## Sr6Au(CN2)2N3 in P21212
r2SCAN shifted to the HSE06 gap results
calculated onset above band gap: 0.61 eV
onset of direct absorption at 10 per μm: 2.58 eV
direct absorption at 589 nm: 0.78 per μm
efficiency of an ideal solar cell 0.5 μm thick by direct absorption: 15.1 %

## NaCr2AmO8 in I-4m2
HSE06 results
calculated least direct gap: 2.28 eV

## Mg8NiPt2 in C2/m
r2SCAN results
width of hyperbolic range: 0.00 eV
mean interband ε2 from 800 to 2500 nm: 40

## LaBaSb$_2$S$_6$ in P2$_1$/c
r2SCAN+rVV10 shifted to the HSE06 gap results
refractive index at long wavelengths: 2.77
electronic permittivity: 7.65
refractive index at 589 nm: 3.08
birefringence at long wavelengths: 0.208
birefringence at 589 nm: 0.327
onset of direct absorption at 1 per μm: 2.38 eV